crystal & space group & theory & result \\
\hline
orthorhombic Ba2ThS4 & No. 55 & r²SCAN+rVV10 & electron effective mass along c 0.55 m₀; me* along a 0.78 m₀; me* along b 1.0 m₀ \\
monoclinic PdSnSe3 & No. 12 & r²SCAN+rVV10 & me* along b 0.26 m₀; me* at 8° from the ab-plane normal 0.27 m₀; electron effective mass in a direction tilted 8 degrees from the a axis 1.1 m₀ \\
monoclinic Cs2NpPuSe4 & No. 10 & r²SCAN+rVV10 & me* along b 3.4 m₀; effective mass of electrons at an angle of 3° to the normal of the (100) plane 42 m₀ \\
KLiCeSe3 & P21/m & r²SCAN+rVV10 & me* along b 30 m₀ \\
monoclinic SrAlSbO5 & No. 15 & r2SCAN & electron effective mass me* at 13° from c 0.42 m₀; me* along b 0.45 m₀; effective mass of electrons at an angle of 13° to the normal of the (100) plane 0.46 m₀ \\
triclinic C19H13NO & No. 2 & r²SCAN+rVV10 & electron effective mass me* at 12° from c 13 m₀; effective mass of electrons at an angle of 19° to the normal of the (100) plane 36 m₀ \\
Na2LiIrBr6 & R3 & r²SCAN+rVV10 & mn* parallel to the (001) plane 4.4 m₀; electron effective mass along c 2.9 m₀ \\
trigonal Ba3MgTaNbO9 & No. 156 & r2SCAN & mn* parallel to the (001) plane 0.96 m₀; electron effective mass along c 1.4 m₀ \\